Simulation summary

| compound | symmetry | system | method | remark | result | experiment |
|---|---|---|---|---|---|---|
| PbSnSTe | No. 160 | - | PBE | - | a-axis lattice constant 4.388 Å; c-axis lattice parameter 21.60 Å; ρ 6.716 g/cm3; avg. NN distance rNN 3.020 Å; shortest nearest-neighbor distance 2.959 Å | - |
| MoW3Te8 | No. 6 | - | PBE+D3(BJ) | - | density of electronic states g(E) within roughly 0.4 eV on either side of the Fermi level 0.316 states/eV per atom | - |
| KNaSe | No. 216 | (110) face, 7.7 Å thin film | PBE+D3(BJ) | - | ionization potential (IP) 3.59 eV | - |
| 1T-PtSe2 | P-3m1 | sheet, 3 layers | rev-vdW-DF2 | - | density of electronic states g(E) within roughly 0.2 eV on either side of the Fermi level 0.209 states/eV per atom | - |
| zinc-blende ZnS | No. 216 | substitutional Cl impurity at the S site, sublattice concentration 1/16 | r²SCAN | - | a-axis lattice constant 5.434 Å; average distance from the dopant site to its 4 nearest neighbors 2.570 Å; ΔV_atom/V_atom 2.643 % | - |
| wurtzite GaSb | P63mc | (10-10) surface, 7.6 Å film | revPBE | - | electron affinity 3.67 eV | GaSb (zincblende, F-43m): electron affinity = 4.03 eV (298 K) |
| Mo2Re | Fmmm | (100) surface, 4.7 Å film | PBEsol | - | E_surf 3.75 J/m² | - |
| InGaAl4N6 | No. 8 | neutral interstitial Cu, 36-atom supercell | vdW-DF | - | calculated largest energy gap near the Fermi level 2.111 eV; calculated gap between the highest occupied and lowest unoccupied levels 0.000 eV | - |
| Ga3Al2P4As | Cm | neutral Ga-on-P antisite (site 3 of 4), 30-atom cell | PBEsol | - | mean radial shift ⟨Δr⟩ of the defect's first neighbours (negative if inward) 0.083 Å; largest atomic shift in the host crystal 0.129 Å | - |
| TaNbP2 | No. 8 | neutral interstitial Kr, 36-atom supercell, elemental reference states | AM05 | doubtful: it includes the strain energy of another functional's geometry | defect formation enthalpy ΔHf 11.21 eV | - |
| CoRu | No. 63 | (001) face, 11.7 Å thin film | PBEsol | - | magnetic moment per atom 0.39 μB per atom | - |
| Cu3Au-type HfIr3 | - | (111) face, 6.8 Å thin film | r²SCAN | - | calculated bandgap energy 0.00 eV | - |
| TiNb3Co8 | No. 115 | - | PBEsol | - | density of electronic states g(E) within roughly 0.4 eV on either side of the Fermi level 1.472 states/eV per atom | - |
| α-Sn | - | (110) face, hydrogen-terminated film, 4.6 Å thick | PBEsol | - | centre-to-centre vertical distance between the film's highest and lowest atoms other than hydrogen 2.219 Å; minimum interatomic distance excluding H atoms 2.784 Å | - |
| Ti3MoCN | Imm2 | (010) surface, 8.4 Å film | PBE+rVV10L | - | density of electronic states g(E) within roughly 0.2 eV on either side of the Fermi level 0.843 states/eV per atom | - |
| HfGeSi2O8 | No. 5 | - | SevenNet-0 (machine-learned potential) | - | average volume per atom 19.2 Å³ per atom | - |